[r²SCAN] Lu6Zn5Si [Cmmm]: volume = 21 Å³/atom
[HSE06] Y5Rh2Pd [No. 69], neutral Y antisite on the Rh site, 32-atom cell, from the pure elements (remark: doubtful: it includes the strain energy of another functional's geometry): formation energy = 4.7 eV
[r²SCAN] BaZnS2 [No. 84]: volume = 32 Å³/atom
[PBEsol] In2Ga2PAs3 [No. 6], Si at the As position (site 6 of 6), 1 in 12 (remark: doubtful): substitution energy = 1.3 eV
[HSE06] HfPd2Au [No. 123]: density of states within about 0.2 eV of the Fermi level = 0.248 states/eV per atom, mean Fermi velocity = 8.298 10⁵ m/s
[PBEsol+D3(BJ)] BaAg2Sb2 [P4/nmm], (110) surface, 9.5 Å film (remark: doubtful: it includes the strain energy of another functional's geometry): surface energy = 1.1 J/m2
[r2SCAN+D3(BJ)-ATM] Ti2Pd2Sn [No. 166]: net magnetic moment = 0.4 μB/atom
[HSE06] Cd2Hg2Se3Te [No. 1], Ga at the Hg position (next to 2 Se and 2 Te), 1 in 8: substitution energy = 0.0 eV